Calculated properties

crystal  system  theory  remark  result
2H-stacked MoS2 (P63/mmc) in which phosphorus substitutes for 1% of the sulfur atoms (impurity density 3.7×10²⁰ cm⁻³)  bulk layered material, ordered neutral dopants, lattice constants fixed at pristine r2SCAN+rVV10 values, SOC neglected  LAK on r2SCAN+rVV10 geometries  not checked against measurements  energy of the conduction valley at K relative to the band edge (undoped host) 0.038 eV; change on doping in the energy of the conduction valley at K relative to the band edge -0.001 eV
As-substituted 2H-MoS2 (P63/mmc, 6.25% of the S sublattice, 2.3×10²¹ dopants/cm³)  bulk layered material, ordered neutral dopants, lattice constants fixed at pristine r2SCAN+rVV10 values, SOC neglected  r2SCAN on r2SCAN+rVV10 geometries  not checked against measurements  energy of the conduction valley at K relative to the band edge (undoped host) 0.064 eV
2H-stacked MoS2 (P63/mmc) in which tantalum substitutes for 4.17% of the molybdenum atoms (impurity density 7.7×10²⁰ cm⁻³)  bulk layered material, ordered neutral dopants, lattice constants fixed at pristine r2SCAN+rVV10 values, SOC neglected  HSE06 on r2SCAN+rVV10 geometries  not checked against measurements  energy of the conduction valley at K relative to the band edge (undoped host) 0.001 eV; change on doping in the energy of the conduction valley at K relative to the band edge 0.027 eV
P-substituted 2H-MoS2 (P63/mmc, 6.25% of the S sublattice, 2.3×10²¹ dopants/cm³)  bulk layered material, ordered neutral dopants, lattice constants fixed at pristine r2SCAN+rVV10 values, SOC neglected  r2SCAN on r2SCAN+rVV10 geometries  not checked against measurements  energy of the conduction valley at K relative to the band edge (undoped host) 0.064 eV; change on doping in the energy of the conduction valley at K relative to the band edge 0.031 eV